We ran DFT (r2SCAN) on Zr(SeO3)2 (P21/c) and found that its static k value is 14.
When Ca2MgBiSb (Cmc21) is calculated with r2SCAN+rVV10 and r2SCAN, the effective longitudinal optical phonon frequency is 20 meV.